Computed values

Calculations on a neutral C vacancy (V_{C}) (next to 1 Si and 3 Ti) in trigonal WTiSi3C5 [P3m1] (40-atom supercell, referenced to the pure elements) with PET-OMat-S (machine-learned potential) yield a formation energy of 1.10 eV. With DFT (PBEsol), we obtain for a neutral Mn vacancy (V_{Mn}) in tetragonal Mn2Pd9Ag [P4/mmm] (48-atom supercell, referenced to the pure elements) a formation energy of 2.14 eV. With N12, we obtain for a neutral Pd-on-In antisite defect (Pd_{In}) (next to 1 Al, 5 In and 8 Pd) in tetragonal Pd4In3Al [P4/mmm] (32-atom supercell, referenced to the pure elements) (remark: doubtful: it includes the strain energy of another functional's geometry) a formation energy of 0.25 eV. Calculations on a neutral Co-on-Ir antisite defect (Co_{Ir}) (site 1 of 3) in monoclinic Mo2Ir3Co3 [Pm] (32-atom supercell, referenced to the pure elements) with DFT (r2SCAN) yield a formation energy of 0.83 eV. Calculations on a neutral Mg-on-Ru antisite defect (Mg_{Ru}) in tetragonal MgRu2Sn2 [P4/mbm] (30-atom supercell, referenced to the pure elements) with PET-OMAD-S (machine-learned potential) yield a formation energy of 0.80 eV. With SCAN, we obtain for a neutral Te vacancy (V_{Te}) (site 6 of 6) in trigonal Mg2BeCd3Te6 [P3m1] (48-atom supercell, referenced to the pure elements) (remark: doubtful: it includes the strain energy of another functional's geometry) a formation energy of 3.10 eV. Calculations on a neutral Li interstitial (Li_{i}) in orthorhombic Cs2LiBi [Cmcm] (32-atom supercell, referenced to the pure elements) with DFT (r2SCAN) yield a formation energy of 1.02 eV. Calculations on a neutral Nb vacancy (V_{Nb}) (site 5 of 5) in monoclinic Nb11Mo [C2/m] (36-site supercell, μ_Mo at the Mo-rich limit) with DFT (PBEsol) yield a formation energy of 3.10 eV.